First-principles data

According to PBEsol on HSE06 geometries, Ni replacing Si (Ni_{Si}) in 4H-SiC (4H polytype, charge 0, spin 1, on the hexagonal site of Si, about Cs symmetry, nucleus: C with 3 Si at 1.87 to 1.91 Å and 1 Ni at 1.95 Å, 1.95 Å from the atom with the most spin, mean of 2 alike) has a ¹³C Fermi contact term a of 4.94 MHz, a b(¹³C) (where A∥ = a + 2b) of -3.06 MHz and a net spin within the atom's Voronoi cell of 0.091 electrons.

According to PBE0-D3(BJ)//ωB97X-D3(BJ), the gas-phase dissociative ionization e⁻ + BMe2Cl → BMeCl⁺ + CH3 + 2 e⁻ (remark: not checked against measurements) has a 0 K thermochemical threshold energy of 11.11 eV.

According to DFT-r2SCAN, an O vacancy–H complex near the amorphous Al2O3/bixbyite In2O3(001) interface (7.3 Å past interface 1 into the bixbyite In2O3) (remark: one site in one model; the passivant doesn't stay bonded at the defect; its depth differs with its charge; the same calculation in HSE06 missed its lab check) has an ε(+3/+1) − E_VBM of bixbyite In2O3 of 1.55 eV.

At the DFT-HSE06 level, tetragonal (P42/nmc) ZrO2 with Y on 12.5% of the cation sites and compensating vacancies on 3.12% of the O sites, with the dopants filling adjacent cation planes in turn, normal to the polar phase's a axis (supercell of Zr28Y4O62, σij = 0 for all components) (remark: not checked against measurements; the tetragonal cell is distorted, and is tetragonal only on average) shows a short lattice constant of the pseudocubic cell of 5.107 Å, an intermediate pseudocubic lattice constant of 5.136 Å and a maximum pseudocubic lattice parameter of 5.177 Å.

According to RPBE//rev-vdW-DF2, the dissociation of adsorbed AlHCl into adsorbed AlH and Cl on Ni(111) has an activation barrier relative to the adsorbed reactant of 0.16 eV.

According to DFT-HSE06, Cu replacing Bi (Cu_{Bi}) in rhombohedral Bi2Te3 has a nearest-neighbour Cu–Te distance, charge state -2 of 2.54 Å and an off-center displacement of Cu (charge state -2) of 1.26 Å.

According to HSE06 on r2SCAN geometries, a Ga atom (neighbours O at 1.81, 1.82 and 1.86 Å; H at 1.58 Å; nearest metal Ga at 2.88 Å; 1.58 Å from the defect) at an O vacancy holding one H (charge -1; as H on metal; the missing O was bonded to 3 In and 1 Ga; nearest metals In at 2.0 Å, Ga at 2.1 Å, In at 2.2 Å, In at 2.4 Å and Ga at 3.2 Å) in amorphous In-Ga mixed oxide with a molar In-to-Ga ratio of 1:1 (remark: such values missed their lab check; a learned potential made the glass; it may ionize in a larger cell; metals trap two of the electrons, and in HSE06 such forms are almost never as stable as charge +1) has a ⁷¹Ga quadrupolar coupling constant C_Q of -8.9 MHz and an asymmetry parameter of the nuclear quadrupole interaction of 0.47.

At the DFT-r2SCAN level, a Ga atom (bonded to 4 O; 3.53 Å from the defect) at an O vacancy holding one H (charge +1; as H on metal; the missing O was bonded to 1 In and 2 Ga; nearest metals Ga at 2.0 Å, In at 2.0 Å, Ga at 2.4 Å, Ga at 3.5 Å and Zn at 3.5 Å) in amorphous In-Ga-Zn-O (In:Ga:Zn = 2:3:1) (remark: such values missed their lab check; a learned potential made the glass) shows a ⁷¹Ga quadrupolar coupling constant C_Q of 9.2 MHz and an asymmetry parameter of the nuclear quadrupole interaction of 0.12.

At the ωB97M-V//PBE0-D3(BJ) level, the gas-phase reaction Hf(NEt2)4 → HfH(NEt2)3 + EtN=CHMe (remark: not checked against measurements) shows a one-step activation enthalpy at 298 K of 163.5 kJ mol⁻¹, a Δ‡G (one step, 298 K, 1 bar) of 169 kJ mol⁻¹, a Δ‡G (one step, 500 K, 1 bar) of 170 kJ mol⁻¹ and a Δ‡G (one step, 700 K, 1 bar) of 171 kJ mol⁻¹.

At the harmonic transition-state theory on rev-vdW-DF2 level, dissociation of adsorbed SiCl2F into adsorbed SiClF and an adsorbed Cl atom on Si-terminated PtSi(011) (axes b < a < c) (remark: this method missed its lab check on barriers) shows a log10(kf/s⁻¹) at 200 °C of 9.1, a log10(kf/s⁻¹) at 300 °C of 9.7, a log10(kf/s⁻¹) at 400 °C of 10.2 and a log10 of the reverse rate constant in s⁻¹ at 300 °C, per site at unit coverages of 6.7.

At the r2SCAN+rVV10//rev-vdW-DF2 level, the BHOC(CH3)(CHC(CH3)(O)) surface species on Ir(211) (remark: the same calculation in rev-vdW-DF2 missed its lab check) shows an energy of formation from BH3(g), H2O(g), CH4(g) and H2(g) of 1.27 eV.

According to ωB97M-V/SMD//B3LYP-D4, the Br2-induced oxidation in water of the In–P linkage in an In(OH)2(H2O)–PH2 cluster representing InP (3 further explicit waters, etchant at 1 mol/L) (remark: this method missed its lab check; includes the metal's uptake of water; the metal may hold too few waters) has a free energy of the pre-reaction complex with respect to the isolated reactants at 25 °C of 11.1 kJ mol⁻¹ and a product-complex free energy at 25 °C, referenced to the free reactants of -293.1 kJ mol⁻¹.